formula, symmetry, case, theory, remark, result, observed
CaO6Ta2, #12, -, r2SCAN meta-GGA, -, computed energy band gap 4.76 eV, CaO6Ta2 (phase not stated): band gap 4.0 eV
La2FeZnO6, R-3, "neutral O vacancy, 40-atom cell, from the pure elements", r2SCAN+rVV10, -, E_form 2.62 eV, -
Ta5Ti2, #139, "neutral missing tantalum atom (next to 8 Ta), 35 atoms per supercell", r2SCAN meta-GGA, -, "near-Fermi-level density of states (DOS, window half-width ≈ 0.4 eV) 1.345 states/eV per atom", -
Al2C2Ta3Zr, #156, "(11-20) slab, slab thickness = 6.2 Å", r2SCAN+SOC, -, "near-Fermi-level density of states (DOS, window half-width ≈ 0.2 eV) 0.536 states/eV per atom", -
L12 CrPt3, -, "silver substitutional on chromium, 1-in-8 replacement", EV93, -, "near-Fermi-level density of states (DOS, window half-width ≈ 0.4 eV) 1.131 states/eV per atom; spin polarisation of the electronic states near the Fermi level 49.69 %; highest spin moment of any atom 2.867 μ_B", -
Ga12Mn, #204, "(001) slab, slab thickness = 3.7 Å", HSE12s, -, computed energy band gap 0.00 eV, -
AgBSe2, -, "(110)-cut slab, around 8 Å in thickness, indices relative to the ordered structure's axes, outermost Se exchanged for S", DFT (PBEsol), -, computed minimum direct band gap 1.763 eV, -
Ca9In4, #87, -, r2SCAN meta-GGA, -, volume 33.1 Å³/atom, -
HfTa3Mn8, P3m1, "Co substituting for Mn (site 4 of 4), 4.17% Co", r2SCAN meta-GGA, "doubtful: the cells may be in different spin or electronic states, so their differences needn't come from the stated change", "lattice parameter a 4.963 Å; c-axis length 7.927 Å; ⟨dNN⟩ (dopant site, 6-fold coordination) 2.438 Å; relative change in mean atomic volume -1.240 %", -
Ti4Ru5Ga, P4/mmm, -, DFT (PBEsol), -, "near-Fermi-level density of states (DOS, window half-width ≈ 0.2 eV) 0.276 states/eV per atom; G_VRH 112.3 GPa; Young's modulus (Voigt–Reuss–Hill average) 290.1 GPa; elastic stiffness coefficient c11 424.1 GPa; elastic stiffness coefficient c12 137.4 GPa; elastic stiffness coefficient c13 134.8 GPa", -
MoNbS4, -, "2D form, in-plane strain εxx = εyy = +4%", DFT (PBEsol), -, lattice parameter a 3.363 Å; cell parameter along the b axis 5.833 Å; vertical distance between the top and bottom atoms 3.026 Å, -
Au4CrPd4, #139, "(110) slab, slab thickness = 11.9 Å", BEEF-vdW, not the ground state; doubtful: it includes the strain energy of another functional's geometry, specific surface energy 1.03 J m-2, -
CuMgPd2, #123, "neutral carbon in an interstitial position, 32 atoms per supercell", HISS, -, "near-Fermi-level density of states (DOS, window half-width ≈ 0.4 eV) 0.206 states/eV per atom", -
Pt4Pd4Bi, I4/mmm, "(100) surface, 12.7 Å film", r2SCAN meta-GGA, -, specific surface energy 1.73 J m-2, -
Mg3SSe2, #71, "(010) slab, slab thickness = 10.7 Å", HSE06 hybrid DFT, -, computed energy band gap 2.96 eV, -
HfNi12Sb2Zr, #139, -, SevenNet-l3i5 (machine-learned potential), -, enthalpy of formation -0.33 eV atom⁻¹, -